First-principles data

With r2SCAN with HSE06 band edges, we obtain for Ni on Te's site in CaTe2O5 (P21/c) (site 4e at 0.35 0.14 0.49) a (+1/+2) thermodynamic transition level above the valence band edge of 0.79 eV, a (+1/+2) thermodynamic transition level below the conduction band edge of 3.92 eV, a (-1/+1) thermodynamic transition level above the valence band edge of 1.48 eV, a (-1/+1) thermodynamic transition level below the conduction band edge of 3.24 eV, a (-2/-1) thermodynamic transition level above the valence band edge of 2.37 eV and a (-2/-1) thermodynamic transition level below the conduction band edge of 2.35 eV.
Calculations on Mn substituting for Zn (Mn(Zn)) in Sr2ZnMoO6 (strontium zinc molybdenum oxide) (No. 87) with r2SCAN with HSE06 band edges yield a (+4/+5) thermodynamic transition level above the valence band edge of 0.70 eV, a (+4/+5) thermodynamic transition level below the conduction band edge of 2.95 eV, a (+3/+4) thermodynamic transition level above the valence band edge of 0.86 eV, a (+3/+4) thermodynamic transition level below the conduction band edge of 2.78 eV, a (+2/+3) thermodynamic transition level above the valence band edge of 1.02 eV and a (+2/+3) thermodynamic transition level below the conduction band edge of 2.63 eV.
Calculations on interstitial Si (Si(i)) in chalcopyrite ZnSiAs2 with hybrid DFT (HSE06) yield a (0/+2) thermodynamic transition level above the valence band edge of 0.82 eV, a (0/+2) thermodynamic transition level below the conduction band edge of 0.95 eV, a (-1/0) thermodynamic transition level above the valence band edge of 1.54 eV, a (-1/0) thermodynamic transition level below the conduction band edge of 0.23 eV, a (-2/-1) thermodynamic transition level above the valence band edge of 1.60 eV and a (-2/-1) thermodynamic transition level below the conduction band edge of 0.17 eV.
With PBE0, we obtain for the La–vacancy complex (La(Hf)–V(O)) in baddeleyite-type HfO2 a (+1/+2) thermodynamic transition level above the valence band edge of 0.54 eV, a (0/+1) thermodynamic transition level above the valence band edge of 4.33 eV, a (-1/0) thermodynamic transition level above the valence band edge of 4.97 eV and a (-2/-1) thermodynamic transition level above the valence band edge of 5.90 eV.
Calculations on N substituting for O (N(O)) in spurrite (Ca5Si2O8(CO3)) (reduced coordinates (0.26, 0.7, 0.21), position 4e) with r2SCAN with HSE06 band edges (remark: further charges may be stable) yield a (-1/0) thermodynamic transition level above the valence band edge of 2.09 eV and a (-1/0) thermodynamic transition level below the conduction band edge of 4.30 eV.
Calculations on interstitial As (As(i)) in luzonite-type In3GaAs4 (No. 215) with hybrid DFT (HSE06) yield a (0/+1) thermodynamic transition level above the valence band edge of 0.58 eV and a (0/+1) thermodynamic transition level below the conduction band edge of 0.00 eV.
Calculations on a sulfur–tungsten divacancy (V(S)–V(W)) in 2H-WS2 with DFT (r2SCAN) (remark: v_S–v_W(-3) may not be converged; at or just beyond a band edge in HSE06) yield a (-3/-2) thermodynamic transition level above the valence band edge of 1.24 eV.
Calculations on Sn substituting for Bi (Sn(Bi)) in NdBi2O4Br (No. 123) with hybrid DFT (HSE06) (remark: 4f levels left out) yield a (0/+1) thermodynamic transition level above the valence band edge of 1.28 eV, a (0/+1) thermodynamic transition level below the conduction band edge of 0.86 eV, a (-1/0) thermodynamic transition level above the valence band edge of 1.56 eV and a (-1/0) thermodynamic transition level below the conduction band edge of 0.58 eV.
With hybrid DFT (HSE06), we obtain for an interstitial H atom (H(i)) in Ag2CdZn3Ga2S8 (No. 1) a (-1/+1) thermodynamic transition level above the valence band edge of 2.09 eV and a (-1/+1) thermodynamic transition level below the conduction band edge of 0.57 eV.
Calculations on Bi vacancy in Sr2Bi2O2S3 (C2/m) with r2SCAN with HSE06 band edges (remark: further charges may be stable) yield a (+1/+3) thermodynamic transition level above the valence band edge of 0.39 eV, a (+1/+3) thermodynamic transition level below the conduction band edge of 1.69 eV, a (-2/+1) thermodynamic transition level above the valence band edge of 0.80 eV, a (-2/+1) thermodynamic transition level below the conduction band edge of 1.28 eV, a (-3/-2) thermodynamic transition level above the valence band edge of 0.94 eV and a (-3/-2) thermodynamic transition level below the conduction band edge of 1.14 eV.
Calculations on O on P's site in Hg2Ge2AsP3 (C2) (site 4c at 0.25 0.24 0.28) with hybrid DFT (HSE06) yield a (0/+1) thermodynamic transition level above the valence band edge of 0.49 eV and a (0/+1) thermodynamic transition level below the conduction band edge of 0.00 eV.
Calculations on Sb on Ge's site in SrCu2GeS4 (P3221) with r2SCAN with HSE06 band edges yield a (0/+1) thermodynamic transition level above the valence band edge of 1.17 eV, a (0/+1) thermodynamic transition level below the conduction band edge of 1.22 eV, a (-1/0) thermodynamic transition level above the valence band edge of 1.37 eV and a (-1/0) thermodynamic transition level below the conduction band edge of 1.02 eV.
Calculations on Cr substituting for Zn (Cr(Zn)) in CdZn3Se4 (cadmium zinc selenide) (No. 215) with r2SCAN with HSE06 band edges yield a (0/+1) thermodynamic transition level above the valence band edge of 0.72 eV, a (0/+1) thermodynamic transition level below the conduction band edge of 1.37 eV, a (-1/0) thermodynamic transition level above the valence band edge of 2.04 eV and a (-1/0) thermodynamic transition level below the conduction band edge of 0.06 eV.
Calculations on a vacancy on the Ca sublattice (V(Ca)) in Ca3AsCl3 (No. 221) with r2SCAN+rVV10 with HSE06 band edges (remark: further charges may be stable) yield a (-2/-1) thermodynamic transition level above the valence band edge of 1.51 eV and a (-2/-1) thermodynamic transition level below the conduction band edge of 1.22 eV.
With DD-RSH-CAM, we obtain for an interstitial H atom (H(i)) in NaLuS2 (sodium lutetium sulfide) (No. 166) a (-1/+1) thermodynamic transition level above the valence band edge of 2.59 eV and a (-1/+1) thermodynamic transition level below the conduction band edge of 1.42 eV.
With r2SCAN with HSE06 band edges, we obtain for N on O's site in 2H-BaNiO3 (P63/mmc) a (0/+1) thermodynamic transition level above the valence band edge of 1.23 eV, a (0/+1) thermodynamic transition level below the conduction band edge of 2.02 eV, a (-1/0) thermodynamic transition level above the valence band edge of 2.55 eV and a (-1/0) thermodynamic transition level below the conduction band edge of 0.70 eV.